{"formula": "Ba2SrCoSe6", "sg": "Fm-3m", "xc": "BLYP", "net magnetic moment μ [μB per atom]": 0.07}
{"formula": "sodium cadmium chloride Na2CdCl4", "sg": "C2/m, monoclinic", "xc": "DFT (r2SCAN)", "mean atomic volume [Å^3/atom]": 23.6}
{"formula": "RuRe3", "sg": "P21/m", "xc": "DFT (r2SCAN)", "crystallographic density Dx [g/cm³]": 18.90, "mean distance to the closest neighbouring atom [Å]": 2.675, "unit-cell parameter a [Å]": 5.472, "b [Å]": 2.728, "unit cell dimension c [Å]": 7.766, "lattice parameter β (conventional cell) [°]": 90.12}
{"formula": "lithium erbium sulfide LiErS2", "sg": "R-3m, rhombohedral", "xc": "hybrid DFT (HSE06)", "net magnetic moment μ [μB per atom]": 0.75}